Computed values

SmTaON2 (Pmn21); r2SCAN; volume per atom: 12.7 Å³ per atom
Rb2LiPtF5 (rubidium lithium platinum fluoride) (P4/mmm, No. 123); G0W0 from r²SCAN; theoretical electronic energy gap Eg in the G0W0 approximation: 6.18 eV
Ge10Si7 (R-3m, No. 166); HSE06; heat of formation: 0.05 eV atom⁻¹
intermetallic TiAu2 (I4/mmm, No. 139), (110) slab; r2SCAN; surface energy σ: 1.33 J/m²